{"compound": "Cu7Ag", "space_group": "P4/mmm, No. 123", "method": "GFN1-xTB (tight binding)", "atomic volume [A^3/atom]": 14.6}
{"compound": "rock-salt CaO", "space_group": "Fm-3m", "system": "-1% biaxial strain in the (110) plane", "method": "PBEsol", "strain energy per atom [meV/atom]": 2.375, "average in-plane stress (tensile positive) [GPa]": -2.557}